Compound & Space group & Theory & Remark & Result \\
\hline
InY3N & Pm-3m & r2SCAN & - & average Bader volume of Y 17.3 Å^3; average Bader volume of In 43.4 Å^3; average Bader volume of N 16.0 Å^3 \\
ZnCu2Zr3 & P4/mmm & r2SCAN & metallic, and in good metals electrons carry most of the heat & Pugh's ratio B/G 3.24; vl 4.75 km s⁻¹; transverse acoustic velocity 2.22 km s⁻¹; mean sound speed 2.50 km s⁻¹; Debye temperature θD 286 K; κL,min 0.75 W/(m K) \\
Sc2Ag5F12 & C2/m & r2SCAN & elastically unstable & mass per unit volume 5.50 g/cm^3 \\
Cu2Pd8S & Immm & r2SCAN & - & average Bader volume of Pd 15.6 Å^3; average Bader volume of Cu 11.4 Å^3; average Bader volume of S 12.8 Å^3 \\
IrNiMo & P21/m & r2SCAN & - & elastic modulus c11 466 GPa; elastic modulus c12 164 GPa; elastic modulus c13 239 GPa; elastic modulus c22 504 GPa; elastic modulus c23 214 GPa; elastic modulus c33 469 GPa \\
Ag2Pt7La3 & R-3m & r2SCAN & - & colour parameter L* 80; a* 0.00; b* 4; CIE 1976 a,b chroma 4 \\
C7H9Cl4Hg2NO & P-1 & r2SCAN+rVV10 & - & energy separation ΔE to the next valence band 0.00 eV \\
ζ-Zn13Mn & - & r2SCAN & - & manganese 3d density of states at the Fermi energy per eV per manganese atom 0.47; zinc 3d density of states at the Fermi energy per eV per zinc atom 0.005 \\
Co2Y3Ge7 & Cmmm & r2SCAN & - & Ge 4p PDOS per atom integrated over occupied states 2.7; band center ε_4p − EF of occupied Ge states -3.40 eV \\
TmAl & Pbcm & r2SCAN & - & average Bader volume of Tm 18.6 Å^3; average Bader volume of Al 26.1 Å^3 \\
IrV2Ti8 & C2/m & r2SCAN & - & highest spin moment in any atom-centred sphere 1.82 μB \\
PtYbSi & Pnma & r2SCAN & - & mean atomic volume 18.2 Å³ per atom \\
CaFeZn2H8 & P-3 & r2SCAN & - & energy separation ΔE to the next valence band 0.00 eV \\
Sn2InBa & Pnma & r2SCAN & - & electronic density of states N(EF) with SO coupling 0.35 per eV per atom \\
LaNaTeS & R-3m & r2SCAN+rVV10 & - & mean atomic volume 30.1 Å³ per atom \\
Sn2EuI6 & R-3m & r2SCAN+rVV10 & - & effective density of states for holes at T = 300 K 4.9e+20 cm⁻³; energy separation to the next valence band of the same spin 0.00 eV; energy spacing ΔE between the α- and β-spin valence-band tops 1.80 eV \\